{"compound": "dissociative electron ionisation of an isolated SnCl2(OH) molecule giving neutral SnCl(OH), Cl⁺ and 2 outgoing electrons", "method": "B2GP-PLYP-D3(BJ)//ωB97X-D3(BJ)", "remark": "not checked against measurements", "thermochemical threshold energy at 0 K [eV]": 14.55}
{"compound": "the gas-phase dissociative electron attachment e⁻ + B2(OH)4 → HOBB(OH)2⁻ + OH", "system": "parent molecule: tetrahydroxydiboron", "method": "PBE0-D3(BJ)//ωB97X-D3(BJ)", "remark": "not checked against measurements; a ground state's spin is unsure", "thermochemical threshold energy at 0 K [eV]": 6.14}
{"compound": "gas-phase dissociative ionization e⁻ + RhCp → Rh + Cp⁺ + 2 e⁻", "method": "r2SCAN-D4//ωB97X-D3(BJ)", "remark": "not checked against measurements; a ground state's spin is unsure; an atom's spin-orbit lowering may be too small", "thermochemical threshold energy at 0 K [eV]": 11.31}
{"compound": "the gas-phase dissociative electron attachment e⁻ + AuS → Au⁻ + S", "method": "PBE0-D3(BJ)//ωB97X-D3(BJ)", "remark": "not checked against measurements; includes a large, rough spin-orbit shift", "thermochemical threshold energy at 0 K [eV]": 0.70}
{"compound": "the gas-phase dissociative electron attachment e⁻ + LaCl3(SMe2) → LaCl3⁻ + Me2S", "method": "PBE0-D3(BJ)//ωB97X-D3(BJ)", "remark": "not checked against measurements", "thermochemical threshold energy at 0 K [eV]": -0.34}
{"compound": "the gas-phase dissociative electron attachment e⁻ + NFCl2 → NFCl + Cl⁻", "method": "PBE0-D3(BJ)//ωB97X-D3(BJ)", "remark": "not checked against measurements", "thermochemical threshold energy at 0 K [eV]": -2.10}
{"compound": "the gas-phase dissociative electron attachment e⁻ + GaEtCl2 → GaEtCl + Cl⁻", "method": "ωB97M-V//ωB97X-D3(BJ)", "remark": "not checked against measurements", "thermochemical threshold energy at 0 K [eV]": 0.77}
{"compound": "gas-phase dissociative electron attachment e⁻ + SiPhCl3 → SiPhCl2 + Cl⁻", "method": "B2GP-PLYP-D3(BJ)//ωB97X-D3(BJ)", "remark": "not checked against measurements", "thermochemical threshold energy at 0 K [eV]": 1.17}
{"compound": "dissociative attachment process e + SbCl2Br → Br + SbCl2⁻ in the gas phase", "method": "r2SCAN-D4//ωB97X-D3(BJ)", "remark": "not checked against measurements; a ground state's spin is unsure", "thermochemical threshold energy at 0 K [eV]": 1.12}
{"compound": "gas-phase DEA pathway from AsCl2(NCO) to the fragment anion NCO⁻ and its neutral counterpart AsCl2", "method": "ωB97M-V//ωB97X-D3(BJ)", "remark": "not checked against measurements", "thermochemical threshold energy at 0 K [eV]": -0.26}
{"compound": "gas-phase ion-pair formation e⁻ + SnH(OMe)3 → Sn(OMe)3⁺ + H⁻ + e⁻", "method": "B2GP-PLYP-D3(BJ)//ωB97X-D3(BJ)", "remark": "not checked against measurements", "thermochemical threshold energy at 0 K [eV]": 9.91}
{"compound": "reaction SiF2(OH)2(g) + e⁻ → SiF2(OH)⁺(g) + OH⁻(g) + e⁻", "method": "r2SCAN-D4//ωB97X-D3(BJ)", "remark": "not checked against measurements", "thermochemical threshold energy at 0 K [eV]": 12.41}
{"compound": "the gas-phase dissociative ionization e⁻ + IrCl3Br → IrCl3 + Br⁺ + 2 e⁻", "method": "CCSD(T)//ωB97X-D3(BJ)", "remark": "not checked against measurements; includes a large, rough spin-orbit shift; a ground state's spin is unsure", "thermochemical threshold energy at 0 K [eV]": 13.35}
{"compound": "gas-phase dissociative electron attachment e⁻ + ZnCl(OEt) → ZnCl⁻ + OEt", "method": "ωB97M-V//ωB97X-D3(BJ)", "remark": "not checked against measurements; a structure keeps a stray imaginary mode", "thermochemical threshold energy at 0 K [eV]": 1.30}
{"compound": "gas-phase electron-impact dissociative ionization e + Pd(OH)2 → Pd(OH)⁺ + OH + 2e", "method": "r2SCAN-D4//ωB97X-D3(BJ)", "remark": "not checked against measurements", "thermochemical threshold energy at 0 K [eV]": 11.62}
{"compound": "gas-phase dissociative ionization e⁻ + HfCl2(OMe) → HfCl(OMe) + Cl⁺ + 2 e⁻", "method": "B2GP-PLYP-D3(BJ)//ωB97X-D3(BJ)", "remark": "not checked against measurements; the spin-orbit correction may lower a closed shell slightly too much", "thermochemical threshold energy at 0 K [eV]": 17.99}
{"compound": "the gas-phase dissociative ionization e⁻ + PO(OMe) → P(OMe)⁺ + O + 2 e⁻", "method": "r2SCAN-D4//ωB97X-D3(BJ)", "remark": "not checked against measurements", "thermochemical threshold energy at 0 K [eV]": 15.06}
{"compound": "gas-phase dissociative electron attachment e⁻ + ZrCpBr → ZrCp + Br⁻", "method": "CCSD(T)//ωB97X-D3(BJ)", "remark": "not checked against measurements; a ground state's spin is unsure", "thermochemical threshold energy at 0 K [eV]": 1.77}
{"compound": "electron-impact production of S⁺ from gaseous GaS with neutral Ga and 2 free electrons in the final state", "method": "CCSD(T)//ωB97X-D3(BJ)", "remark": "not checked against measurements", "thermochemical threshold energy at 0 K [eV]": 13.77}
{"compound": "reaction TiCl3(OH)(g) + e⁻ → TiCl3⁺(g) + OH⁻(g) + e⁻", "method": "ωB97M-V//ωB97X-D3(BJ)", "remark": "not checked against measurements", "thermochemical threshold energy at 0 K [eV]": 11.66}
{"compound": "electron-induced ion-pair dissociation of gaseous MnBr(CO) into CO⁺ and MnBr⁻", "method": "CCSD(T)//ωB97X-D3(BJ)", "remark": "not checked against measurements; spin-contaminated", "thermochemical threshold energy at 0 K [eV]": 12.89}
{"compound": "gas-phase DI channel e⁻ + GaF2(NH2) → 2e⁻ + GaF(NH2)⁺ + F", "method": "ωB97M-V//ωB97X-D3(BJ)", "remark": "not checked against measurements", "thermochemical threshold energy at 0 K [eV]": 13.22}
{"compound": "gas-phase dissociative electron attachment e⁻ + SiEt(NMe2) → SiEt⁻ + NMe2", "method": "CCSD(T)//ωB97X-D3(BJ)", "remark": "not checked against measurements", "thermochemical threshold energy at 0 K [eV]": 3.16}
{"compound": "dissociative attachment process e + AsOI2 → O + AsI2⁻ in the gas phase", "method": "CCSD(T)//ωB97X-D3(BJ)", "remark": "not checked against measurements; a ground state's spin is unsure", "thermochemical threshold energy at 0 K [eV]": 1.34}
{"compound": "dissociative electron ionisation of an isolated SnFI3 molecule giving neutral SnI3, F⁺ and 2 outgoing electrons", "method": "CCSD(T)//ωB97X-D3(BJ)", "remark": "not checked against measurements", "thermochemical threshold energy at 0 K [eV]": 21.86}
{"compound": "gas-phase dissociative ionization e⁻ + SiMe3(NEtMe) → SiMe3 + NEtMe⁺ (rearranged) + 2 e⁻", "method": "ωB97M-V//ωB97X-D3(BJ)", "remark": "not checked against measurements", "thermochemical threshold energy at 0 K [eV]": 9.30}
{"compound": "gas-phase dissociative electron attachment e⁻ + TiCl2(NMe2)2 → TiCl(NMe2)2 + Cl⁻", "method": "ωB97M-V//ωB97X-D3(BJ)", "remark": "not checked against measurements", "thermochemical threshold energy at 0 K [eV]": 0.79}
{"compound": "dissociative electron ionisation of an isolated SbF2Br molecule giving neutral SbF2, Br⁺ and 2 outgoing electrons", "method": "CCSD(T)//ωB97X-D3(BJ)", "remark": "not checked against measurements", "thermochemical threshold energy at 0 K [eV]": 14.69}
{"compound": "gas-phase dissociative electron attachment e⁻ + Mo(NtBu) → Mo⁻ + NtBu", "method": "B2GP-PLYP-D3(BJ)//ωB97X-D3(BJ)", "remark": "not checked against measurements; a ground state's spin is unsure; spin-contaminated", "thermochemical threshold energy at 0 K [eV]": 3.16}
{"compound": "the gas-phase dissociative electron attachment e⁻ + ZrMe3 → ZrMe2⁻ + CH3", "method": "r2SCAN-D4//ωB97X-D3(BJ)", "remark": "not checked against measurements", "thermochemical threshold energy at 0 K [eV]": 2.42}
{"compound": "gas-phase DI channel e⁻ + AlH2Cl → 2e⁻ + AlHCl⁺ + H", "method": "B2GP-PLYP-D3(BJ)//ωB97X-D3(BJ)", "remark": "not checked against measurements", "thermochemical threshold energy at 0 K [eV]": 10.88}
{"compound": "gas-phase ion-pair formation e⁻ + OSiMe3 → Si(O)Me2⁺ + CH3⁻ + e⁻", "system": "parent molecule: trimethylsiloxyl radical", "method": "PBE0-D3(BJ)//ωB97X-D3(BJ)", "remark": "not checked against measurements", "thermochemical threshold energy at 0 K [eV]": 10.53}